{"formula": "RbMn4AsSe3", "sg": "Amm2", "case": "transition: Néel", "xc": "r2SCAN linear response", "Curie-Weiss temperature by linear response [K]": -2335, "magnon bandwidth by linear response [meV]": 153, "magnon speed by linear response [km/s]": 41.8}
{"formula": "Na3Cu2V3F22", "sg": "P-1", "xc": "r2SCAN+U+rVV10", "density [g/cm³]": 3.40, "energy above competing phases [meV/atom]": 26}
{"formula": "Li2C2O4", "sg": "P-1", "case": "gap: HSE06, wavelength: 589, thickness: 500", "xc": "an independent-particle absorption spectrum (r2SCAN, shifted to HSE06's gap)", "theoretical height of the onset of absorption above the band gap [eV]": 0.36, "spread of the onset of absorption between polarisations [eV]": 0.06, "absorption coefficient at 589 nm [per μm]": 0.00, "limiting solar efficiency of a film 500 nm thick [%]": 0.0, "refractive index at 589 nm": 1.63, "birefringence at 589 nm": 0.361}
{"formula": "K2VO2(AsO4)", "sg": "P1", "xc": "r2SCAN+rVV10", "net moment [μB/atom]": 0.0}
{"formula": "Yb2ScTaO6", "sg": "P21/c", "xc": "PBE", "density [g/cm³]": 8.88, "energy above competing phases [meV/atom]": -54, "cohesive energy [eV/atom]": 6.59}
{"formula": "ordered InSb0.25As0.75", "sg": "Pmn21", "xc": "HSE06", "theoretical band gap [eV]": 0.4}
{"formula": "PdAg2Ga6", "sg": "P-3m1", "xc": "r²SCAN", "volume [Å³/atom]": 19}
{"formula": "Pt2Sn3", "sg": "P63/mmc", "xc": "PBE", "net moment [μB/atom]": 0.0}
{"formula": "Ni(NH3)2Br2", "sg": "Imm2", "xc": "r2SCAN+rVV10", "theoretical least direct gap [eV]": 1.71}
{"formula": "InAlF4", "sg": "F-43m", "xc": "PBE", "theoretical band gap [eV]": 4.8}
{"formula": "V2SI2", "sg": "I4mm", "xc": "r2SCAN+rVV10", "density [g/cm³]": 4.82, "energy above competing phases [meV/atom]": 285, "cohesive energy [eV/atom]": 3.93}
{"formula": "ScMgMnCo3", "sg": "R3m", "xc": "r²SCAN", "density [g/cm³]": 5.88, "cohesive energy [eV/atom]": 4.02, "states at Fermi level [per eV per atom]": 0.59}
{"formula": "HgSe", "sg": "P3221", "xc": "PBE", "density [g/cm³]": 7.74, "energy above competing phases [meV/atom]": 25, "cohesive energy [eV/atom]": 1.59, "measured": "HgSe (F-43m): cohesive energy 80 kcal/mol; HgSe (sphalerite, F-43m): density 8.25 g/cm³"}
{"formula": "Ca4CdSb4", "sg": "Cmce", "xc": "r2SCAN+rVV10", "energy of formation [eV/atom]": -0.9}
{"formula": "Cu2GaTe2I", "sg": "I-4m2", "xc": "r2SCAN+rVV10", "energy of formation [eV/atom]": -0.3}
{"formula": "RbGaS3", "sg": "P21/c", "xc": "r2SCAN+rVV10", "net moment [μB/atom]": 0.0}